First-principles data

[DFT (PBEsol)] ZnGeN2 [R-3m], (10-10) surface, 4.3 Å film: surface energy γ = 1.90 J/m2
[DFT (PBE)] MnO [R3̄m], neutral O vacancy (V(O)), +4.5% biaxial strain in the (0001) plane, 32-atom supercell: total spin magnetic moment of the cell = 0.000 μB, max. atomic spin moment m_s = 4.077 μB
[mBJ] Cd₂ZnS₂Se [P3m1], substitutional As on the S site (As(S)) (next to 3 Cd and 1 Zn), with 12.5% arsenic: calculated max. energy gap near E_F = 1.547 eV, calculated energy gap between occupied and unoccupied states = 0.000 eV
[DFT (PBE)] YInSc₃AlN₆ [Cm]: direction-averaged hole mass m_h (harmonic mean) = 0.616 m₀
[DFT (PBEsol)] ordered Sn₀.₅Ge₀.₅ (101̄0) [P6₃/mmc], 10.0 Å slab: mean nearest-neighbour (NN) spacing = 2.790 Å, slab thickness between the outermost nuclei = 7.258 Å, shortest nearest-neighbor distance = 2.701 Å
[DFT (PBEsol)] LaCu₂ (101̄1) [P6/mmm], 7.9 Å slab: mean nearest-neighbour (NN) spacing = 2.606 Å, slab thickness between the outermost nuclei = 5.725 Å, shortest nearest-neighbor distance = 2.406 Å
[DFT (LDA)] ZrSi2 [Cmcm], neutral Si vacancy (next to 4 Si and 4 Zr), 54-atom cell, Si-rich (remark: doubtful: it includes the strain energy of another functional's geometry): formation energy E_f = 1.79 eV
[PBE+D3(BJ)] HfZrTaS₆ [Cm], two-dimensional crystal, number of layers: 2: vacuum work function = 5.27 eV
[PET-MAD-S 1.6 (machine-learned potential)] LiAg₃ [Pm3̄m]: average volume per atom = 16.6 Å³/atom
[DFT (PBE)] NbMo₂CN₂ [P3m1]: mean density of states in a window of roughly ±0.2 eV centred on E_F = 0.332 states/eV per atom
[PBE+D3(BJ)] LiGaAsI [R3m], neutral As vacancy (V(As)), 28-atom supercell, elemental reference states (remark: doubtful: it includes the strain energy of another functional's geometry): formation energy E_f = 2.84 eV
[MACE-MPA-0 (machine-learned potential)] TiNiSi₄ [R3̄m], substitutional Ge on the Si site (Ge(Si)) (7-fold site), 1 out of 16: substitutional energy = 0.27 eV
[DFT (r2SCAN)] Cu3Au-type ZrIr₃ (111), 4.6 Å slab: mean density of states in a window of roughly ±0.2 eV centred on E_F = 0.649 states/eV per atom
[hybrid DFT (HSE06)] ZrPtGe (110) [F4̄3m], 10.8 Å slab: calculated band gap E_g = 0.44 eV
[DFT (r2SCAN)] stishovite (SiO₂) [P4₂/mnm], (110) surface, 9.0 Å slab: conduction band minimum below the vacuum level = 3.62 eV; vs experiment: SiO2 (amorphous): electron affinity = 0.9 eV (300 K, approximate)
[DFT (r2SCAN)] ZrPtSi2 [Pmn21]: mean density of states in a window of roughly ±0.2 eV centred on E_F = 0.264 states/eV per atom